Calculations on an MFM capacitor at 0 V (ferroelectric: Pca21 Hf0.5Zr0.5O2 (001), both electrodes: Si-terminated CoSi2 (001)) (8 cation planes thick, ordered alloy, fluorite-type CoSi2 strained to fit the film, abrupt single-domain model, polarization counted from cubic fluorite, with 1/2 O added for each outermost cation at its top interface, polarized toward the top interface) with r²SCAN+rVV10 (remark: not checked against measurements) yield an average out-of-plane polar off-centering of cations relative to anions in the bulk of 0.29 angstrom.